First-principles data

Crystal	Space group	Case	Functional	Result	observed
silicon carbide (SiC)	Imm2, No. 44	ε_biax = +1.5% in the (010) plane	PBEsol	cell length a 3.131 Å; unit-cell parameter b 9.298 Å; c lattice constant 4.569 Å; density ρ 3.004 g/cm3; mean distance to the closest neighbouring atom 1.762 Å; minimum first-shell coordination distance d_min of Si 1.924 Å	unstrained SiC (moissanite, P63mc): density = 3.22 g/cm³ (single crystal)
HgGeO₃	R3̄c, No. 167	-	PBEsol	ΔE_f -1.09 eV per atom	-